tetragonal K₂Na₄Be₂O₅ [P4₂/mnm], electrons as charge carriers
functional: r²SCAN + SOC
Seebeck coefficient α for a doping density of 1e+18/cm³ at 600 K: -480 uV/K
Seebeck coefficient α for a doping density of 1e+19/cm³ at 600 K: -285 uV/K
Seebeck coefficient α for a doping density of 1e+20/cm³ at 600 K: -116 uV/K

tetragonal K₃Nb(O₂)₄ [I4̄2m], p-type transport
functional: HSE06 + SOC
remark: The holes are so heavy that they may hop rather than move in bands, which the calculation assumes
Seebeck coefficient α for a doping density of 1e+18/cm³ at 600 K: 796 uV/K
Seebeck coefficient α for a doping density of 1e+19/cm³ at 600 K: 598 uV/K
Seebeck coefficient α for a doping density of 1e+20/cm³ at 600 K: 399 uV/K
Seebeck coefficient α for a doping density of 1e+21/cm³ at 600 K: 201 uV/K

CaZrV2O8 [I-4m2], electrons
functional: r²SCAN + SOC
Seebeck coefficient α for a doping density of 1e+18/cm³ at 600 K: -583 uV/K
Seebeck coefficient α for a doping density of 1e+19/cm³ at 600 K: -386 uV/K
Seebeck coefficient α for a doping density of 1e+20/cm³ at 600 K: -197 uV/K
Seebeck coefficient α for a doping density of 1e+21/cm³ at 600 K: -62 uV/K

monoclinic Sc₂(CN₂)₃ [C2/m], p-type transport
functional: HSE06 + SOC
Seebeck coefficient α for a doping density of 1e+18/cm³ at 600 K: 667 uV/K
Seebeck coefficient α for a doping density of 1e+19/cm³ at 600 K: 469 uV/K
Seebeck coefficient α for a doping density of 1e+20/cm³ at 600 K: 273 uV/K
Seebeck coefficient α for a doping density of 1e+21/cm³ at 600 K: 96 uV/K